We ran PBEsol on Co7Ni (space group P-6m2) and found that its density of states N(E) averaged over approximately E_F ± 0.2 eV is 0.821 states/eV per atom, its spin polarization near the Fermi level is -60.77 % and its maximum site-projected spin moment is 1.591 Bohr magnetons. We ran PBEsol on Hf2Co3NiSi4 (space group P-4m2) and found that its magnetization M is 0.05 μ_B/atom. When TaNb2WS8 (space group Imm2) is calculated with r²SCAN+rVV10, the mean atomic volume is 19.0 A^3/atom. When Cu3SbTe4 (space group I-42m) is calculated with r2SCAN, the cell length a is 6.078 angstrom, the lattice parameter c is 12.09 angstrom, the calculated density is 6.120 g/cm³ and the average nearest-neighbour interatomic distance is 2.596 angstrom.